Simulation summary

compound	symmetry	case	functional	remark	result
clean Si(001)-2×1	-	band of the antisymmetric deformation of SiH3 bonded to Si (2 modes per cell) at the reacting site after the step Si2H6(g) → Si2H5* + H* (at neighbouring atoms of two dimers in one row (bare Si and bare Ge)), 2.4 nm² cell	rev-vdW-DF2	the product may have lower forms	intensity-weighted band center in the harmonic approximation 899 cm^-1
beta-Ga2O3	C2/m	vacancy of Ga next to interstitial H, charge -2, at a 4-fold site of Ga, 4-fold site of Ga and a 4-fold site of Ga, C1 symmetry, local vibrational mode: the highest of 2, mainly a stretch of O-H	RPBE at r2SCAN's lattice	-	harmonic frequency 3522 cm^-1